DFT results

compound  system  functional  remark  result
H-terminated Si(100)-(2×1) (one H per dimer atom)  Si atom (in SiH2; bonded to 2 H, and to 2 Si of the surface) of reacted SiH2 (inserted into a surface Si-Si bond), coverage 0.85 per nm²  r2SCAN ΔSCF on r2SCAN+rVV10 geometries  its lab check passed, but had no case like this; other products may be lower  Si 2p3/2 BE (vs. E_vac of the adsorbate-free surface, one-point calibration to experiment) 104.45 eV; Si 2p3/2 chemical shift referenced to the substrate's own Si 2p3/2 line 0.60 eV; Si 2p3/2 CLS in the initial-state approximation, relative to the substrate peak -0.13 eV; final-state component of the Si 2p3/2 CLS (referenced to the substrate line) 0.73 eV
clean CoSi2(111) surface with Si–Co–Si trilayer termination  surface Si atom (bonded to 3 Co and 2 Si, and to I of the adsorbate; level with the adsorbate-free surface's top heavy atom) beside reacted HI (split into I (on Co and Si) and H (on Co)), coverage 0.91 per nm²  PBEsol ΔSCF on r2SCAN+rVV10 geometries  its lab check passed, but had no case like this; other products may be lower  Si 2p3/2 XPS peak position on a Fermi-referenced binding-energy scale calibrated with one measured line 99.66 eV; Si 2p3/2 chemical shift referenced to the substrate's own Si 2p3/2 line 0.08 eV
clean NiSi(010) surface (indexed in Pnma with b as the shortest axis)  surface Si atom (bonded to 4 Ni and Si, and to N of the adsorbate; 0.2 Å above the adsorbate-free surface's top heavy atom) beside intact adsorbed NH2, coverage 0.89 per nm²  PBEsol ΔSCF on r2SCAN+rVV10 geometries  its lab check passed, but had no case like this; the thin slab distorts; the surface is metastable, as it has a lower form  Si 2p3/2 XPS peak position on a Fermi-referenced binding-energy scale calibrated with one measured line 99.79 eV; Si 2p3/2 chemical shift referenced to the substrate's own Si 2p3/2 line 0.02 eV
(101)-oriented α-cristobalite SiO2 with a single-silanol surface concentration of 4.9 × 10¹⁴ cm⁻²  surface Si atom (bonded to 3 O, and to F of the adsorbate; 1.4 Å below the adsorbate-free surface's top heavy atom) beside reacted F2 (split into F (on Si) and FHO (with OH from the slab, with no bond to the surface)), coverage 0.61 per nm²  HSE06 ΔSCF on r2SCAN+rVV10 geometries  its lab check passed, but had no case like this; other products may be lower  Si 2p3/2 BE (vs. E_vac of the adsorbate-free surface, one-point calibration to experiment) 109.13 eV; Si 2p3/2 chemical shift referenced to the substrate's own Si 2p3/2 line 0.44 eV
(0001) surface of β-Si3N4 with NH2 and NH coverages of 6.0 and 6.0 nm⁻²  Si atom (in SiH2; bonded to 2 H, and to 2 N of the surface) of the adsorbed product of the step N-H* + N-SiH3* → (N)2SiH2* + H2 (earlier: SiH3(NiPr2) binds at N-H and loses NiPr2 as HNiPr2), coverage 0.67 per nm²  r2SCAN ΔSCF on r2SCAN+rVV10 geometries  its lab check passed, but had no case like this; the product may have lower forms  Si 2p3/2 BE (vs. E_vac of the adsorbate-free surface, one-point calibration to experiment) 104.69 eV; Si 2p3/2 chemical shift referenced to the substrate's own Si 2p3/2 line 0.02 eV; Si 2p3/2 CLS in the initial-state approximation, relative to the substrate peak -0.22 eV; final-state component of the Si 2p3/2 CLS (referenced to the substrate line) 0.24 eV
bare C54-TiSi2(001)  surface Si atom (bonded to 3 Si and 4 Ti, and to C of the adsorbate; 0.1 Å above the adsorbate-free surface's top heavy atom) beside intact adsorbed acetone, coverage 0.64 per nm²  r2SCAN ΔSCF on r2SCAN+rVV10 geometries  its lab check passed, but had no case like this; the thin slab distorts; the surface is metastable, as it has a lower form  Si 2p3/2 XPS peak position on a Fermi-referenced binding-energy scale calibrated with one measured line 99.25 eV; Si 2p3/2 chemical shift referenced to the substrate's own Si 2p3/2 line 0.27 eV; Si 2p3/2 CLS in the initial-state approximation, relative to the substrate peak 0.23 eV; final-state component of the Si 2p3/2 CLS (referenced to the substrate line) 0.04 eV